An O atom (bonded to 1 In and 2 Ga; 3.85 Å from the defect) at interstitial H (charge -1; as H on metal; nearest metals In at 1.7 Å, Zn at 3.0 Å, Ga at 3.2 Å, Zn at 3.4 Å and Zn at 3.5 Å) in a-InGaZnO4 cooled at a rate of 270 × 10¹² K/s was studied in LAK on r²SCAN geometries (remark: such values missed their lab check; a learned potential made the glass; usually not the lowest form at this charge), where its quadrupole coupling C_Q of ¹⁷O equals 4.94 MHz.
An O atom (bonded to 4 In at 2.05 to 2.23 Å) in amorphous-phase In2O3 (pristine, quenched model 4) was studied in HSE06 on r²SCAN geometries (remark: such values missed their lab check; a learned potential made the glass; the sign means little, as η is near 1), where its quadrupole coupling C_Q of ¹⁷O equals -2.00 MHz.
Within HSE06 on r²SCAN geometries, an O atom (bonded to 3 Ga and 1 Zn; to 2 Ga and 1 Zn without the defect; 1.85 Å from the defect) at an O vacancy (charge +2; the missing O was bonded to 3 Ga; nearest metals Ga at 1.9 Å, Ga at 1.9 Å, Ga at 2.4 Å, Zn at 2.7 Å and Zn at 3.1 Å) in a-In–Ga–Zn–O with cation ratio In:Ga:Zn = 1:3:2 (remark: such values missed their lab check; a learned potential made the glass) is found to have a quadrupole coupling C_Q of ¹⁷O of -3.18 MHz.
An O atom (bonded to 3 In and 1 Zn at 1.90 to 2.58 Å) in amorphous In-Zn mixed oxide with a molar In-to-Zn ratio of 1:1 (pristine, quenched model 3) was studied in DFT (r2SCAN) (remark: such values missed their lab check; a learned potential made the glass; the sign means little, as η is near 1), where its quadrupole coupling C_Q of ¹⁷O equals 2.82 MHz and its field-gradient asymmetry η equals 0.92.
An O atom (bonded to 3 Ga; to 2 Ga and 1 Zn without the defect; 2.36 Å from the defect) at interstitial H (charge -1; as a hydroxyl; nearest metals Ga at 2.3 Å, In at 2.4 Å, Ga at 2.6 Å, Zn at 2.6 Å and In at 2.6 Å) in a-In–Ga–Zn–O with cation ratio In:Ga:Zn = 1:2:1 was studied in DFT (r2SCAN) (remark: such values missed their lab check; a learned potential made the glass; metals trap two of the electrons, and in HSE06 such forms are almost never as stable as charge +1; includes a lasting rearrangement of the glass), where its quadrupole coupling C_Q of ¹⁷O equals 3.99 MHz and its field-gradient asymmetry η equals 0.49.
An O atom (bonded to 4 In; 3.49 Å from the defect) at an O vacancy (charge +2; the missing O was bonded to 3 In and 1 Zn; nearest metals In at 2.4 Å, In at 2.5 Å, Zn at 2.7 Å, In at 2.9 Å and Zn at 3.1 Å) in amorphous In-Ga-Zn oxide (In:Ga:Zn = 5:1:6) was studied in DFT (r2SCAN) (remark: such values missed their lab check; a learned potential made the glass), where its quadrupole coupling C_Q of ¹⁷O equals 2.31 MHz and its field-gradient asymmetry η equals 0.24.
Within DFT (r2SCAN), an O atom (bonded to 2 In and 1 Ga; 2.39 Å from the defect) at interstitial H (charge +1; as a hydroxyl; nearest metals In at 2.6 Å, In at 2.7 Å, In at 2.7 Å, Zn at 2.8 Å and Ga at 3.2 Å) in a-In–Ga–Zn–O with cation ratio In:Ga:Zn = 2:1:1 (remark: such values missed their lab check; a learned potential made the glass) is found to have a quadrupole coupling C_Q of ¹⁷O of 4.30 MHz and a field-gradient asymmetry η of 0.20.
Within r²SCAN with semicore states, an O atom (bonded to 2 In and 2 Zn at 1.99 to 2.25 Å) in amorphous In-Ga-Zn oxide (In:Ga:Zn = 4:1:1) (defect-free, quenched sample 1) (remark: such values missed their lab check; a learned potential made the glass; the sign means little, as η is near 1) is found to have a quadrupole coupling C_Q of ¹⁷O of -1.55 MHz.
An O atom (bonded to 1 Ga and 2 Zn; 3.28 Å from the defect) at an O vacancy (charge +2; the missing O was bonded to 1 In and 2 Zn; nearest metals Zn at 2.2 Å, In at 2.6 Å, Zn at 2.9 Å, Zn at 3.2 Å and In at 3.2 Å) in a-In–Ga–Zn–O with cation ratio In:Ga:Zn = 3:1:2 was studied in LAK on r²SCAN geometries (remark: such values missed their lab check; a learned potential made the glass), where its quadrupole coupling C_Q of ¹⁷O equals -4.68 MHz.
An O atom (bonded to 1 In and 2 Ga at 1.83 to 2.14 Å) (the highest in coupling of 3 such) in a-In–Ga–Zn–O with cation ratio In:Ga:Zn = 1:4:1 (pristine, quenched model 2) was studied in DFT (r2SCAN) (remark: such values missed their lab check; a learned potential made the glass), where its quadrupole coupling C_Q of ¹⁷O equals 6.39 MHz and its field-gradient asymmetry η equals 0.39.
An O atom (bonded to 1 In and 2 Ga at 1.83 to 2.21 Å) in a-In–Ga–Zn–O with cation ratio In:Ga:Zn = 1:1:2 (pristine, quenched model 1) was studied in r²SCAN with semicore states (remark: such values missed their lab check; a learned potential made the glass), where its quadrupole coupling C_Q of ¹⁷O equals 5.78 MHz.